an m-Hf0.5Zr0.5O2 (010) slab in vacuum (P21/c, 6 cation layers) (alternating Hf and Zr planes, 1 H2O adsorbed per 27 Å² cell on each surface) was studied in one-shot HSE06 on r2SCAN+rVV10 orbitals and geometries (remark: the same calculation in r2SCAN+rVV10 missed its lab check), where its surface energy (mean of both faces, relative to the crystal and free H2O at 0 K) equals 0.64 J/m2 and its energy change from the bare film (per H2O taken up, negative if favorable) equals -1.183 eV.